Calculated properties

Crystal, Case, Theory, Remark, Result
the reaction Ir(C2H4)2(acac)* → Ir(CH3C(O)CC(CH3)O)(C2H4)2* + H* on Ir(111) precovered with 15.5 Zn per nm², "1.61 nm² cell, acac: acetylacetonate", harmonic transition-state theory on optB88-vdW//rev-vdW-DF2, "the same calculation in rev-vdW-DF2 missed its lab check on clean surfaces' barriers; the barrier may be far too high, as the path may not begin at the reactant's lowest pose; may be too fast, as any rise to the separated fragments isn't counted", "log₁₀ of the forward rate constant k_f (s⁻¹) at 200 °C -3.4; log₁₀ of the forward rate constant k_f (s⁻¹) at 300 °C -0.7; log₁₀ of the forward rate constant k_f (s⁻¹) at 400 °C 1.3; log10 γ at 300 °C, γ = reaction probability per gas-surface collision -10.0"
reaction HCOOH* → HCO* + OH* on Rh(111) precovered with 1.9 (MeCp) per nm², 1.57 nm² cell, harmonic transition-state theory on optB88-vdW//rev-vdW-DF2, the same calculation in rev-vdW-DF2 missed its lab check on clean surfaces' barriers, log₁₀ of the forward rate constant k_f (s⁻¹) at 200 °C 8.9; log₁₀ of the forward rate constant k_f (s⁻¹) at 300 °C 9.5; log₁₀ of the forward rate constant k_f (s⁻¹) at 400 °C 9.9; base-10 logarithm of the per-site reverse rate constant in s⁻¹ at 300 °C and unit coverages 7.9
reaction Ru(C6H6)(chd)* + O* → Ru(cyclo[CCHCHCHCHCH])(chd)* + OH* on Ru(0001) precovered with 7.5 O per nm², "1.59 nm² cell, chd: 1,3-cyclohexadiene", harmonic transition-state theory on optB88-vdW//rev-vdW-DF2, "the same calculation in rev-vdW-DF2 missed its lab check on clean surfaces' barriers; a lower path, on which other bonds change too, may exist; may be too fast, as any rise to the separated fragments isn't counted", "log10 of the site-normalized forward rate constant in s⁻¹ at unit coverages, 200 °C -0.8; log10 of the site-normalized forward rate constant in s⁻¹ at unit coverages, 300 °C 1.6; log10 of the site-normalized forward rate constant in s⁻¹ at unit coverages, 400 °C 3.3"
*HCHO → *HCO + *H on NiAl(100) (Al-terminated), -, harmonic transition-state theory on r2SCAN+rVV10//rev-vdW-DF2, the same calculation in rev-vdW-DF2 missed its lab check on barriers, "log₁₀ of the forward rate constant k_f (s⁻¹) at 200 °C 5.9; log₁₀ of the forward rate constant k_f (s⁻¹) at 300 °C 7.2; log₁₀ of the forward rate constant k_f (s⁻¹) at 400 °C 8.2; base-10 logarithm of the per-site reverse rate constant in s⁻¹ at 300 °C and unit coverages 3.6; log10 γ at 300 °C, γ = reaction probability per gas-surface collision 0.0"
the reaction MoCp(CO)2(NO)* → MoCp(CO)(NO)* + CO* on Mo(110) precovered with 9.1 CO per nm², 1.75 nm² cell, harmonic transition-state theory on rev-vdW-DF2, "this method missed its lab check on clean surfaces' barriers; an adsorbed state may be short-lived; the barrier may be too high, as the path starts above the reactants' lowest state; may be too fast, as any rise to the separated fragments isn't counted", log₁₀ of the forward rate constant k_f (s⁻¹) at 200 °C -1.7; log₁₀ of the forward rate constant k_f (s⁻¹) at 300 °C 1.0; log₁₀ of the forward rate constant k_f (s⁻¹) at 400 °C 2.9
the reaction hfac* → CF2C(O)CHC(CF3)O* + F* on Al/Cu-terminated θ-CuAl2(101), hfac: hexafluoroacetylacetonate, harmonic transition-state theory on RPBE//rev-vdW-DF2, the surface itself rearranges, log₁₀ of the forward rate constant k_f (s⁻¹) at 200 °C 10.5; log₁₀ of the forward rate constant k_f (s⁻¹) at 300 °C 11.0; log₁₀ of the forward rate constant k_f (s⁻¹) at 400 °C 11.3; base-10 logarithm of the per-site reverse rate constant in s⁻¹ at 300 °C and unit coverages -7.3
the reaction AlCl* + H* → Al* + HCl* on Al/Ru-terminated RuAl(110), -, harmonic transition-state theory on RPBE//rev-vdW-DF2, "the path's real top is probably higher; only an estimate, as no saddle converged", "log10 of the site-normalized forward rate constant in s⁻¹ at unit coverages, 200 °C -10.0; log10 of the site-normalized forward rate constant in s⁻¹ at unit coverages, 300 °C -5.8; log10 of the site-normalized forward rate constant in s⁻¹ at unit coverages, 400 °C -2.7; base-10 logarithm of the per-site reverse rate constant in s⁻¹ at 300 °C and unit coverages 13.1"
SiCl3OC(CH3)(CHC(CH3)(O))(ads) → acac(ads) + SiCl3(ads) on CoSi2(110) (Co/Si-terminated), acac: acetylacetonate, harmonic transition-state theory on optB88-vdW//rev-vdW-DF2, "the same calculation in rev-vdW-DF2 missed its lab check on barriers; a lower, chelated state may have been missed; only an estimate, as no saddle converged", log₁₀ of the forward rate constant k_f (s⁻¹) at 200 °C 6.4; log₁₀ of the forward rate constant k_f (s⁻¹) at 300 °C 7.4; log₁₀ of the forward rate constant k_f (s⁻¹) at 400 °C 8.2